Calculated properties

ωB97M-V//ωB97X-D3(BJ) run on gaseous ScEt2(NH2), name: amidodiethylscandium finished: Sc(4s) character of the attached electron's orbital in the anion's rearranged structure = 35 %, Sc(3d) character of the attached electron's orbital in the anion's rearranged structure = 28 %, proportion of the rearranged anion's extra-electron orbital not accounted for by shells occupied in the isolated atoms = 31 %, excess-electron orbital RMS radius, rearranged anion = 2.6 Å
r2SCAN run on zinc-blende AsGa in F-43m, no. 216, Ta atom occupying a Ga lattice site, net spin 0 μB at charge +2 and 1 μB at charge +1 finished: total mass-weighted distortion ΔQ (+2/+1) = 1.33 amu^½ Å, maximum atomic displacement between charge states +2 and +1 = 0.04 Å
PBEsol run on amorphous InGaZnO4 surface model (OH coverage = 6.9 nm⁻²), band of the rock of CH2 bonded to C and N (mixed with the rock of CH3 bonded to C; the higher in wavenumber of 2 such; one mode per cell) at the reacting site before the step O-H* + O-SiH2(NEt2)* → (O)2SiH2* + HNEt2 (earlier: SiH2(NEt2)2 binds at O-H and loses NEt2 as HNEt2), 1.2 nm² cell (remark: not checked against measurements; one small patch, and a learned potential made the glass; rough, from few k-points) finished: IR band intensity per simulation cell (sum over both field directions parallel to the surface) = 89 km/mol
HSE06 run on C on Si's site with added H near the interface of nitrided SiO2 on 4H-SiC(11-20), 0.9 Å into the 4H-SiC from interface 1 (remark: one site in one model; the passivant doesn't stay bonded at the defect; this method missed its lab check) finished: thermodynamic transition level ε(+1/0) relative to the 4H-SiC valence band maximum = 2.21 eV, thermodynamic transition level ε(0/-1) relative to the 4H-SiC valence band maximum = 2.31 eV
r2SCAN run on 2H-WSe2 in P63/mmc, Mo on W's site next to interstitial H, 2H polytype, at the measured lattice, charge +1 (remark: such values missed their lab check, which had only other elements) finished: initial-state W 4f BE shift vs. pristine bulk (one atom, 4.1 Å from defect center) = 0.68 eV, initial-state Se 3d core-level binding energy shift relative to the pristine crystal, averaged over 2 atoms at 4.7 Å from the defect center (lower value of 2 inequivalent site types at that distance) = 0.27 eV, initial-state Se 3d core-level binding energy shift relative to the pristine crystal, averaged over 2 atoms at 4.7 Å from the defect center (higher value of 2 inequivalent site types at that distance) = 0.48 eV
r²SCAN with HSE06 band edges run on CaF2 in Fm-3m, interstitial Ag, in the growth that favours it most, with chemical potentials relative to the elements of 0 eV for Ag (remark: a lower state may be missing; not checked against measurements) finished: defect formation energy at the valence band maximum (q = +1) = -1.64 eV, defect formation energy at the valence band maximum (q = 0) = 5.79 eV, defect formation energy with EF halfway between the VBM and CBM = 3.08 eV
r2SCAN run on NTi2 in P4_2/mnm, no. 136, He interstitial, most stable site with zero-point energy, He next to 4 Ti and 4 N, He taken from He gas (remark: not checked against measurements) finished: heat of solution with zero-point correction = 3.20 eV
HSE06 run on zinc-blende GaP in F-43m, vanadium (V, which isn't a vacancy) on Ga's site, in its lowest form at each charge (remark: not checked against measurements) finished: relaxation volume of the defect with charge 0 = 2.2 Å3, biaxial strain coefficient of the formation energy, (001) plane, tensile strain positive, charge state q = 0 = -14 meV/%, strain derivative of the defect formation energy under uniaxial tension along [110], charge state 0 = -7 meV/%
RPBE//rev-vdW-DF2 run on elementary step SiH3CH3* → CH3* + SiH3* on NiSi(111) (Ni/Si termination) precovered with 1.7 CH2CHCH2 per nm², 1.16 nm² cell finished: reverse reaction barrier with respect to separately adsorbed products = 2.37 eV, energy of the activated complex relative to the reactant in the gas phase = 1.52 eV
r2SCAN run on C in Fd-3m, Ge on C's site next to interstitial C, charge +1, C1 but nearly Cs symmetry, local vibrational mode: the 3rd highest of 3 found about its light atoms, mostly of atoms other than the defect's C finished: harmonic frequency ω = 1471 cm⁻¹
a mean-field microkinetic model on optB88-vdW//rev-vdW-DF2 (worse than guessing on published processes) run on thermal ALD of ZrSi2 on Si-terminated ZrSi2(021) (axes c < a < b) from ZrI4, then SiH3CH3, doses: 10 Pa for 2 s then 100 Pa for 10 s, with 5 s purges (remark: this model missed its lab check; saturation is unsure, as dense layers rebuild the surface; no growth of ZrSi2, with solid SiC favoured; that may be false, as this functional puts deposition too far uphill) finished: net Si GPC at 100 °C = 0.00 atoms/nm², net Zr GPC at 100 °C = 0.00 atoms/nm²
r²SCAN+rVV10//rev-vdW-DF2 run on HfI on the Hf/N-terminated (100) surface of HfN (remark: the same calculation in rev-vdW-DF2 missed its lab check) finished: formation energy with Hf(s), HI(g) and H2(g) as reference states = -1.16 eV
r²SCAN-D4//ωB97X-D3(BJ) run on bimolecular gas-phase exchange Nb(C2H5)F4 + Zn(C2H5)2 → Nb(C2H5)2F3 + Zn(C2H5)F (remark: not checked against measurements; the saddle lies below the separated products) finished: H(TS) − H(separated reactants) at 298 K on the singlet (S = 0) surface = -15.3 kJ mol⁻¹
transition-state theory on rev-vdW-DF2//r²SCAN+rVV10 run on hydroxylated rutile SnO2(110) with terminal OH at 4.7 nm⁻² and bridging OH at 4.7 nm⁻², reaction O-H* + SnH4 → O-SnH3* + H2 (first ligand exchange), 1.29 nm² cell (remark: r2SCAN+rVV10 missed its lab check on barriers; sensitive to the slab's thickness) finished: log10 k_ads→TS (k in s⁻¹) at 300 °C = 3.7, log10 k_ads→TS (k in s⁻¹) at 400 °C = 4.9
LDA on PBEsol geometries run on CoAl in Pm-3m, randomly placed interstitial O atoms, 2.8 per 100 lattice sites, begun with parallel moments (remark: the interstitials may not be on their most stable site) finished: Fermi-level DOS per atom = 0.40 states/(eV atom)
HSE06 ΔSCF on r²SCAN+rVV10 geometries run on α-cristobalite SiO2(101) surface with 2.4 OSi(CH3)3 and 2.4 OH groups per nm², C atom (in a molecule with no bond to the surface; bonded to H and 2 N; C-N 1.32 to 1.35 Å) of intact adsorbed 1,2,4-triazole, coverage 0.61 per nm² (remark: not checked against measurements; one of several forms of this termination) finished: core-level C 1s binding-energy shift (relative to C bonded to H and 2 N in gaseous triazole, 1.32 and 1.36 Å from its heavy neighbours) = -0.90 eV
rev-vdW-DF2 run on the reaction N(CH3)2* → CH3NCH2* + H* on Si-terminated TaSi2(10-12) precovered with 11.8 Si per nm², 1.53 nm² cell (remark: not checked against measurements) finished: reaction energy for separately adsorbed reactants and products = -0.25 eV
RPBE//r²SCAN+rVV10 run on otherwise clean AlAs(110), reaction PH2* → PH* + H* (decomposition of an adsorbed fragment; the group's H moves to a surface Al atom that is two bonds from its site, and its P atom bonds to a surface As atom that is three or more bonds from its site) at two bonded surface atoms (Al-PH2 and As-H), 1.36 nm² cell (remark: not checked against measurements) finished: E_rxn = 0.77 eV, reaction energy (to the product, at the best site found) = 0.46 eV
HSE06 run on a regular As-As bond near the interface of Al2O3 on As-terminated GaAs(001), 1.0 Å into the GaAs from interface 1, the upper As-terminated (001) face of GaAs against Al2O3 (remark: one site in one model; one charge is only metastable; this method missed its lab check) finished: (0/-1) charge transition level above the VBM of GaAs = 1.53 eV
HSE06 on r²SCAN geometries run on amorphous In-Ga mixed oxide with a molar In-to-Ga ratio of 1:2, Ga atom (bonded to 4 O at 1.77 to 1.97 Å), defect-free, quenched sample 6 (remark: such values missed their lab check; a learned potential made the glass) finished: C_Q (e²qQ/h) of ⁷¹Ga = -29.1 MHz
DD-PBE0 on HSE06 geometries run on HfZrO4 in Pc, Al on Hf's site next to Sc on Hf's site, polar orthorhombic phase, Hf and Zr in alternate (001) planes, charge -1, spin 1/2, about C1 symmetry, nucleus: Sc with 7 O at 2.04 to 2.58 Å, part of the defect, 2.58 Å from the atom with the most spin (remark: not checked against measurements; this charge is never the stable one) finished: e²qQ/h of ⁴⁵Sc = -19.8 MHz
r²SCAN+rVV10 run on slab of Pca2_1 ZrO2(001) in contact on both sides with the Si face of short-circuited WSi2(001) electrodes, 8 cation planes thick, tetragonal WSi2 strained to fit the film, abrupt single-domain model, polarization counted from cubic fluorite, polarized from bottom to top, with one O moved from the film's outermost layer into the electrode at the bottom interface, one per 53 Å², neutral cell, planes counted from the interface that the polarization points away from (remark: not checked against measurements) finished: Fermi-level-referenced band shift from the defect at cation plane 1 = -0.13 eV, Fermi-level-referenced band shift from the defect at cation plane 2 = -0.15 eV, Fermi-level-referenced band shift from the defect at cation plane 3 = -0.12 eV, Fermi-level-referenced band shift from the defect at cation plane 4 = -0.10 eV, Fermi-level-referenced band shift from the defect at cation plane 5 = -0.07 eV, Fermi-level-referenced band shift from the defect at cation plane 6 = -0.05 eV
optB86b-vdW run on a bilayer of GaSe-type In2SSe (S-In-In-Se from the bottom) in AbbA CaaC stacking, sites lettered from the bottom, anions in capitals (remark: not checked against measurements) finished: calculated band gap = 1.2 eV
RPBE on r²SCAN geometries run on Si3Ti5 in P6_3/mcm, no. 193, vacancy-mediated Be diffusion, on Ti's site, paired with a vacancy of Ti (remark: not checked against measurements; an upper bound; activation energies built on it missed their lab check) finished: migration energy along [001] = 2.34 eV, upper-bound activation energy for migration in three dimensions = 2.61 eV, highest transition-state energy among the impurity hops, referenced to the ground-state impurity–vacancy complex = 1.09 eV
RPBE//rev-vdW-DF2 run on the reaction Al(CH3CH(CH2)CH3)* + H* → Al* + CH3CH(CH3)CH3* on Al/Ru-terminated RuAl(110) finished: activation barrier with respect to the separately adsorbed reactants = 1.95 eV
r²SCAN on rescaled PBEsol geometries run on Co in P6_3/mmc, no. 194, unsupported (0001) film with a thickness of 1.19 nm, made, 6 atomic layers, with 9.6 H atoms/nm² adsorbed in an ordered layer on the top face, 300 K, current along [11-20] (remark: not checked against measurements) finished: Sharvin conductance per unit width = 12.9 G₀/nm, conductance per unit cross-section in the ballistic limit = 0.833 ×10¹⁵ S/m², ballistic conductance per area normalized to the bulk value = 0.785, σ/σ_bulk (same constant τ) = 0.679, G↑/(G↑ + G↓) in the ballistic limit (↑ = majority spin) = 52 %
HSE06 on r²SCAN geometries run on amorphous In-Zn mixed oxide with a molar In-to-Zn ratio of 5:1, O atom (bonded to 4 In at 2.18 to 2.31 Å), defect-free, quenched sample 4 (remark: such values missed their lab check; a learned potential made the glass) finished: electric quadrupole coupling constant C_Q of the O-17 nucleus = -1.05 MHz
RPBE run on Au at the Cu(111)/TaN(0001) coincidence interface with Ta-terminated WC-type TaN, one solute atom per 0.66 nm², matched at 4:3 surface cells, rotated by 30°, TaN strained by -0.6% and -0.6% (remark: the same calculation in r2SCAN missed its lab check; an idealized interface, with no sites tried inside the TaN; the conductor would break within itself first) finished: change in ideal work of separation per segregant atom, Rice-Wang thermodynamic model, segregant on the Cu fracture surface (negative if embrittling) = -0.42 eV
HSE06-D3(BJ)//r²SCAN+rVV10 run on β-ZrF4(100) surface, ligand transfer F* + Hhfac → hfac* + HF, which hands hfac to a top Zr atom (originally bonded to 6 F), 1.54 nm² cell (remark: r2SCAN+rVV10 missed its lab check on barriers; a more strongly bound state lies off this path) finished: effective barrier including desorption, defined as the largest rise from any state to a later state = 0.63 eV
r2SCAN run on bixbyite In2O3, C atom occupying an O lattice site paired with a F atom occupying an O lattice site, charge +1, C1 symmetry, local vibrational mode: the highest of 3, mainly a stretch of In-C finished: mode kinetic energy fraction on the defect C = 0.73, modal KE fraction (O neighbour, 1.58 Å from defect C) = 0.17, modal KE fraction (In neighbour, 2.12 Å from defect C) = 0.03, squared amplitude of the normalized mass-weighted eigenvector on an O atom close to the defect = 0.02, vibration angle of the defect's C atom from a ⟨111⟩ direction = 16 °
HSE06 on r²SCAN geometries run on BAs in F-43m, in uniaxial strain normal to (110), lateral lattice held (remark: not checked against measurements) finished: ideal strength under uniaxial strain (estimated at the r2SCAN peak strain) = 36.7 GPa
HSE06-D3(BJ)//r²SCAN+rVV10 run on Si(111), with one OH on each top Si atom, reaction O-H* + InMe3 → O-InMe2* + CH4 (first ligand exchange), 1.15 nm² cell (remark: its k-points omit Γ, so the gap may be too wide) finished: lowest unoccupied eigenvalue of the final-state slab (E_vac = 0, any gas-phase product removed) = -3.10 eV